Calculated properties

Task: estimate the HSE06 on r²SCAN geometries result for a Zn atom (bonded to 4 O at 1.94 to 2.13 Å) in a-Ga-Zn-O (cation ratio Ga:Zn = 1:2) (defect-free, quenched sample 7) (remark: such values missed their lab check; a learned potential made the glass).
Answer: zinc-67 quadrupolar coupling C_Q 33.1 MHz

Q: What does r2SCAN meta-GGA give for a Zn atom (bonded to 4 O; 3.60 Å from the defect) at an O vacancy holding one H (charge -1; as H on metal; the missing O was bonded to 3 Ga; nearest metals Ga at 1.7 Å, Ga at 2.0 Å, Ga at 2.2 Å, Ga at 3.0 Å and Zn at 3.3 Å) in a-InGaZnO4 (cooling rate 3 K/ps) (remark: such values missed their lab check; a learned potential made the glass; metals trap two of the electrons, and in HSE06 such forms are almost never as stable as charge +1)?
A: The zinc-67 quadrupolar coupling C_Q is 28.8 MHz and the η (EFG) is 0.60.

Task: estimate the r2SCAN meta-GGA result for a Zn atom (bonded to 5 O; 2.84 Å from the defect) at interstitial H (charge -1; as a hydroxyl; nearest metals Zn at 2.4 Å, Zn at 2.4 Å, Zn at 2.4 Å, Ga at 2.6 Å and In at 2.7 Å) in In-Ga-Zn oxide (amorphous, 5:1:6 metal atomic ratio) (remark: such values missed their lab check; a learned potential made the glass; it may ionize in a larger cell; metals trap two of the electrons, and in HSE06 such forms are almost never as stable as charge +1; includes a lasting rearrangement of the glass).
Answer: zinc-67 quadrupolar coupling C_Q 20.0 MHz and η (EFG) 0.33

Q: What does r2SCAN meta-GGA give for a Zn atom (bonded to 4 O; 3.08 Å from the defect) at interstitial H (charge -1; as H on metal; nearest metals Zn at 1.6 Å, In at 2.0 Å, Zn at 2.4 Å, Zn at 2.7 Å and Zn at 3.1 Å) in amorphous In-Zn oxide (In:Zn = 1:1) (remark: such values missed their lab check; a learned potential made the glass; usually not the lowest form at this charge; includes a lasting rearrangement of the glass)?
A: The zinc-67 quadrupolar coupling C_Q is 31.9 MHz and the η (EFG) is 0.64.

Task: estimate the LAK on r²SCAN geometries result for a Zn atom (bonded to 4 O; 3.45 Å from the defect) at interstitial H (charge -1; as H on metal; nearest metals Zn at 1.7 Å, Zn at 1.7 Å, Zn at 2.2 Å, Zn at 2.8 Å and Zn at 3.4 Å) in a-Ga-Zn-O (cation ratio Ga:Zn = 1:5) (remark: such values missed their lab check; a learned potential made the glass; usually not the lowest form at this charge; the sign means little, as η is near 1).
Answer: zinc-67 quadrupolar coupling C_Q 16.4 MHz

Q: What does r2SCAN meta-GGA give for a Zn atom (bonded to 4 O at 1.89 to 2.04 Å) in a-In-Zn-O (cation ratio In:Zn = 1:5) (defect-free, quenched sample 4) (remark: such values missed their lab check; a learned potential made the glass; the sign means little, as η is near 1)?
A: The zinc-67 quadrupolar coupling C_Q is 25.8 MHz and the η (EFG) is 0.91.

Q: What does HSE06 on r²SCAN geometries give for a Zn atom (bonded to 4 O at 1.96 to 2.12 Å) in In-Ga-Zn oxide (amorphous, 2:3:1 metal atomic ratio) (defect-free, quenched sample 7) (remark: such values missed their lab check; a learned potential made the glass; the sign means little, as η is near 1)?
A: The zinc-67 quadrupolar coupling C_Q is -25.9 MHz.

Q: What does r2SCAN meta-GGA give for a Zn atom (bonded to 4 O; 2.36 Å from the defect) at interstitial H (charge -1; as a hydroxyl; nearest metals Zn at 2.2 Å, Zn at 2.4 Å, Zn at 2.5 Å, Zn at 2.5 Å and Zn at 2.6 Å) in a-In-Zn-O (cation ratio In:Zn = 1:3) (remark: such values missed their lab check; a learned potential made the glass; it may ionize in a larger cell; metals trap two of the electrons, and in HSE06 such forms are almost never as stable as charge +1)?
A: The zinc-67 quadrupolar coupling C_Q is 19.2 MHz and the η (EFG) is 0.56.

Task: estimate the r2SCAN meta-GGA result for a Zn atom (bonded to 4 O and 1 H; to 4 O without the defect; 1.83 Å from the defect) at interstitial H (charge -1; as H on metal; nearest metals Zn at 1.6 Å, Zn at 1.8 Å, Ga at 2.5 Å, Zn at 3.1 Å and Zn at 3.3 Å) in amorphous In-Ga-Zn oxide (In:Ga:Zn = 1:3:6) (remark: such values missed their lab check; a learned potential made the glass; usually not the lowest form at this charge; the sign means little, as η is near 1).
Answer: zinc-67 quadrupolar coupling C_Q -11.3 MHz and η (EFG) 0.96

Q: What does LAK on r²SCAN geometries give for a Zn atom (with a share of the trapped electrons; neighbours O at 1.96, 2.01 and 2.04 Å; nearest metal Ga at 2.54 Å; 2.29 Å from the defect) at interstitial H (charge -1; as a hydroxyl; nearest metals Zn at 2.3 Å, Ga at 2.3 Å, Ga at 2.4 Å, Ga at 2.7 Å and Ga at 3.0 Å) in a-Ga-Zn-O (cation ratio Ga:Zn = 5:1) (remark: such values missed their lab check; a learned potential made the glass; metals trap two of the electrons; includes a lasting rearrangement of the glass; the sign means little, as η is near 1)?
A: The zinc-67 quadrupolar coupling C_Q is 17.1 MHz and the η (EFG) is 0.99.

Q: What does r2SCAN meta-GGA give for a Zn atom (bonded to 4 O at 1.91 to 2.15 Å) in a-Ga-Zn-O (cation ratio Ga:Zn = 1:1) (defect-free, quenched sample 3) (remark: such values missed their lab check; a learned potential made the glass)?
A: The zinc-67 quadrupolar coupling C_Q is 26.8 MHz and the η (EFG) is 0.61.

Task: estimate the HSE06 on r²SCAN geometries result for a Zn atom (bonded to 4 O at 1.90 to 2.05 Å) in amorphous In-Ga-Zn oxide (In:Ga:Zn = 1:1:4) (defect-free, quenched sample 6) (remark: such values missed their lab check; a learned potential made the glass).
Answer: zinc-67 quadrupolar coupling C_Q -25.2 MHz